First-principles data

Task: estimate the r2SCAN+rVV10 result for tricarbonyl(trimethylenemethane)ruthenium adsorbed on a full inhibitor layer of (tert-butyl)(dimethylamino)dimethylsilane (bound by SiMe2(tBu)(NMe2) + H* → SiC6H15* + C2H7N; 2.1 per nm²), less one molecule per cell, on a-SiO₂ slab with 4.1 surface OH per nm² (surface cell area 1.45 nm²) (remark: not checked against measurements; one patch of a glass that a learned potential made; the slab has a lower form).
Answer: molecular adsorption energy (negative if bound) -0.66 eV

Q: What does RPBE//r2SCAN+rVV10 give for H2 adsorbed on Ru(0001) with O adatoms occupying 25% of the hcp hollow sites in a (2×2) array (surface cell area 1.01 nm²) (remark: not checked against measurements)?
A: The molecular adsorption energy (negative if bound) is -0.25 eV.